Calculated properties

formula	case	functional	remark	result
a Si vacancy near the interface of SiO2 on Si(001) under 1.5% biaxial compression	2.1 Å into the Si from interface 1, at a site bonded to 4 Si	r2SCAN	one site in one model; one charge is only metastable; the same calculation in HSE06 missed its lab check	ε(-1/-2) − E_VBM, Si 0.73 eV
Si dangling bond (backed by three Si) near the interface of HfO2/SiO2 on Si(001) (model 2)	0.8 Å beneath the top (001) surface of Si in contact with SiO2, interface 1	TASK	one site in one model; one charge is only metastable; the same calculation in HSE06 failed its lab check	ε(+1/0) − E_VBM, Si -0.24 eV